Simulation summary

zinc-blende InP, Ru_i defect, most stable configuration on the diffusion path
functional: DFT (PBEsol)
remark: a rival form or path lies close; the same calculation in r2SCAN missed its lab check
lowest eigenvalue of the elastic dipole tensor in charge state 0 (positive for lattice expansion): 1.2 eV
second-largest principal component of the elastic dipole tensor for charge state 0 (positive if the defect expands the lattice): 1.2 eV
maximum eigenvalue of the elastic dipole tensor Pij for q = 0 (positive = expansive): 11.4 eV

gaseous TaF5(NMe3)⁺, doublet, in loosely held pieces, cation of: pentafluoro(trimethylamine)tantalum
functional: ωB97X-D3(BJ)
shortest d(Ta–F): 1.841 Å
interatomic distance d(Ta-N): 4.690 Å

extra carbon atom in an interstitial position near the SiO2/SiC(11-20) boundary (4H polytype), amorphous SiO2 side of interface 1, depth 0.9 Å, bound to 1 C and 2 Si in the +2 charge state, 1 C and 2 Si in the -2 state
functional: HSE06 hybrid DFT
remark: one site in one model; includes a wider rearrangement of the stack; the defect moves or rebonds away from this site; this method missed its lab check
defect level (0/-1) above EV of 4H-SiC: 2.43 eV
energy of the 4H-SiC CBM above the 0/-1 transition level: 0.71 eV
(0/-1) charge transition level above the a-SiO2 VBM: 4.81 eV
thermodynamic transition level (0/-1), energy below the conduction band minimum of amorphous SiO2: 2.66 eV

supported Ni_5 cluster on a single layer of WSe2, lowest-energy structure found, unreacted with the surface
functional: rev-vdW-DF2
remark: the same calculation in r2SCAN+rVV10 missed its lab check; rests on an intact structure that is metastable against reacting with the surface; the program warned about an electronic state
average energy per atom needed to remove all atoms of the cluster from the surface to vacuum as free atoms: 3.01 eV

unmodified copper (111), ordered monolayer of the thiol C6H5F9S (R-SH → RS* + ½ H2, R = 1H,1H,2H,2H-perfluorohexyl), 2.6 molecules/nm², 1 per cell
functional: optB88-vdW on rev-vdW-DF2 geometries
remark: not checked against measurements; noisy by about 0.05 eV
work function of the unfunctionalized surface: 5.09 eV

gaseous WI6, name: tungsten hexaiodide
functional: ωB97M-V//ωB97X-D3(BJ)
remark: not checked against measurements; far from the other functionals; the neutral has a lower form; probably a little low, as the bonds to iodine come out too short
EA_v: 4.47 eV

vacuum-separated Hf0.5Zr0.5O2 (100) slab containing 6 cation layers and constructed from the monoclinic structure (space group P21/c), alternating Hf/Zr layers, coverage of 2 NH3 per 27 Å² surface cell on each side
functional: r²SCAN on r²SCAN+rVV10 geometries
remark: not checked against measurements; sensitive to the arrangement of H
magnitude of the vacuum-level offset between the two faces: 0.01 eV

amorphous In-Ga-Zn oxide (In:Ga:Zn = 1:3:6), In atom (bonded to 5 O; 2.72 Å from the defect) at interstitial H (charge -1; as a hydroxyl; nearest metals Ga at 2.4 Å, Zn at 2.6 Å, In at 2.7 Å, In at 2.7 Å and Zn at 3.0 Å)
functional: HSE06 on r²SCAN geometries
remark: such values missed their lab check, which had only other elements; a learned potential made the glass; metals trap two of the electrons, and in HSE06 such forms are almost never as stable as charge +1
¹¹⁵In NMR quadrupolar coupling parameter C_Q: 254 MHz

polar o-phase (Pca21) ZrO2 (111) film with 2 layers of metal ions and vacuum on both sides, [001] polar axis, fluorine replacing oxygen 2 for 1, 4 O replaced per 46 Å² on each face, face polarity from the unrelaxed cut
functional: r²SCAN on r²SCAN+rVV10 geometries
remark: not checked against measurements
energy of the parent bulk crystal relative to the bulk monoclinic (P21/c) phase: 50.0 meV per cation

gaseous SnH2(OMe)2⁺, doublet, cation of: dihydridodimethoxotin
functional: ωB97X-D3(BJ)
angle subtended at Sn by two O atoms: 96 degrees

Si(110), with one H on each top Si atom versus amorphous SiO2 with 4.1 OH per nm², initial uptake of SnCl4 with no inhibitor, precursor at 10 Pa
functional: transition-state theory on HSE06-D3(BJ)//r²SCAN+rVV10 (no better than guessing on published processes)
remark: r2SCAN+rVV10 missed its lab check on sticking probabilities; first steps on ideal surfaces, not a film's selectivity; one patch of a glass that a learned potential made; the limits are for a further step that takes 1 s or no time; the slab has a lower form; this approach missed its lab check on selectivity; uptake on SiO2 may be too low
lower limit of log10 of the uptake rate on H-terminated Si(110) over that on SiO2 (250 °C): -12.9
lower limit of log10 of the uptake rate on H-terminated Si(110) over that on SiO2 (400 °C): -9.9
lower limit of log10 of the uptake rate on H-terminated Si(110) over that on SiO2 (550 °C): -8.0
upper limit of log10 of the uptake rate on H-terminated Si(110) over that on SiO2 (250 °C): -8.6
upper limit of log10 of the uptake rate on H-terminated Si(110) over that on SiO2 (400 °C): -6.6
upper limit of log10 of the uptake rate on H-terminated Si(110) over that on SiO2 (550 °C): -5.3

As dangling bond (backed by one Al, one Ga and one In) with added F near the interface of Al2O3 on As-terminated In0.5Ga0.5As(001), 1.1 Å deep in In0.5Ga0.5As, interface 1, top As-terminated In0.5Ga0.5As(001)/Al2O3 interface
functional: HSE06 hybrid DFT
remark: one site in one model; the site was built around H, so may be tight; a lower structure may be missing; the passivant doesn't stay bonded at the defect; the defect moves or rebonds away from this site; not checked against measurements
energy released on binding a free F atom, with the defect in charge state 0 both before and after: 5.36 eV
energy released on binding a free F atom, with the defect in charge state -1 both before and after: 5.19 eV
F BE w.r.t. isolated atom (Fermi level at In0.5Ga0.5As VB maximum, positive = bound): 4.80 eV
F binding energy Eb (free-atom reference, positive if bound, EF at In0.5Ga0.5As midgap): 5.06 eV
energy released on binding a free F atom with the Fermi level at the bottom of the In0.5Ga0.5As conduction band: 5.32 eV

Mo (Im-3m), free-standing 0.73 nm thick (111) film, 8 atomic layers, with 5.8 H atoms/nm² adsorbed in an ordered layer on the top face, 300 K, current along [10-1]
functional: r2SCAN meta-GGA
remark: not checked against measurements
ballistic conductance per unit width G/W: 4.81 G₀/nm
area-specific ballistic conductance G_bal/A: 0.512 ×10¹⁵ S/m²
per-area ballistic conductance ratio (G/A)/(G/A)_bulk: 0.445
conductivity relative to bulk at the same constant relaxation time: 0.126
ballistic conductance normalized to the clean-film value in the same crystallographic direction: 0.666

reaction of HF with Ga(OH)2(H2O)–PH2 (model compound for GaP) that cleaves the Ga–P linkage in aqueous solution, 1 further explicit water, etchant at 1 mol/L, a path on which the metal first binds the new group
functional: ωB97M-V/C-PCM//B3LYP-D4
remark: this method missed its lab check; the change with temperature is unreliable; the metal has fewer neighbors than in many solids, so may react far more easily than its film; the metal may hold too few waters; ωB97M-V's barriers on metals are below measured ones
log10 of the pseudo-first-order Eyring rate constant per bond in s⁻¹ at 80 °C and 1 mol/L etchant: 2.1

clean (-111) surface of monoclinic HfO2, ordered monolayer of the phosphonic acid C10H6F17O3P (R-PO(OH)2 → RPO3H* + H*, R = 1H,1H,2H,2H-perfluorodecyl, H* on a surface anion), 3.44 molecules/nm², 3 per cell
functional: optB88-vdW on rev-vdW-DF2 geometries
remark: not checked against measurements
average reaction energy per adsorbate (uncoated surface and gas as reference, negative = favourable): -4.29 eV

zinc-blende GaP, vanadium atom occupying a Ga lattice site, charge-neutral, N↑ − N↓ = 2
functional: PBEsol (partly with r²SCAN force constants) + T-matrix and Boltzmann transport
remark: the same calculation in r2SCAN missed its lab check; leaves out scattering by the defect's spin or reorientation; from a small supercell, whose images affect the defect strongly
defect concentration nd that lowers κL by 10% at 300 K: 1.2e+19 per cm³
defect concentration nd that lowers κL by 50% at 300 K: 1.7e+20 per cm³

the gas-phase dissociative ionization e⁻ + CoH2 → CoH⁺ + H + 2 e⁻
functional: ωB97M-V//ωB97X-D3(BJ)
remark: not checked against measurements
0 K thermochemical limit for the reaction: 10.42 eV

gas-phase reaction Ru(cyclo[CHCHCHCHN])(EtCp) + Si(OH)(OSiH3)3 → Ru(EtCp)(OH) + Si(OSiH3)3(cyclo[NCHCHCHCH]), second reactant: a molecular model of a lone silanol; surface modeled: silica
functional: ωB97X-D3(BJ)
entropy of reaction at 298 K and 1 bar: 17.8 J/(mol K)
change in zero-point energy on reaction: -2.6 kJ/mol

[NbO(O2)(OH)2(H2O)2]− in water, pentagonal bipyramidal, singlet, ligand bound by 2 O; ligand, in any protonation state: peroxide
functional: ωB97M-V/SMD//B3LYP-D4 with 12 explicit outer waters
sum of IAO charges on the outer-shell water molecules: -0.28 e

single Mg atom inserted into the a-Si:H network at 10 at.% H, charge state +1, EF at midgap, averaged over the lowest-energy site of each cell
functional: r2SCAN meta-GGA
remark: not checked against measurements; a learned potential made the glass; charge or spin leaves the guest in some cells; the glass settled further in some cells
formation energy in the Mg-rich limit (bulk Mg reference): 0.19 eV
dissolution energy with respect to a free Mg atom: -1.52 eV

the gas-phase dissociative ionization e⁻ + NiCl(OH) → NiCl + OH⁺ + 2 e⁻
functional: PBE0-D3(BJ)//ωB97X-D3(BJ)
remark: not checked against measurements
0 K thermochemical limit for the reaction: 16.70 eV

beta-Si3N4, migration of the S interstitial, path: the lowest for long-range travel along one line, charge -2
functional: HSE06 hybrid DFT
remark: not checked against measurements
barrier height for migration: 0.13 eV

gaseous RuI4
functional: ωB97M-V//PBE0-D3(BJ)
energy of the quintet relative to the singlet: 41.6 kJ/mol
energy of the triplet relative to the singlet: 31.2 kJ/mol

Ge (Fd-3m) with Ga on 3.12% of the Ge sites (1.4×10²¹ cm⁻³), periodic array of neutral dopants, at the undoped r2SCAN lattice, site symmetry -43m
functional: r2SCAN meta-GGA
remark: not checked against measurements
average Ga nearest-neighbor distance: 2.436 Å
shift of Ga away from its nominal lattice site: 0.00 Å
mean NN distance dNN of the replaced atom (undoped host): 2.458 Å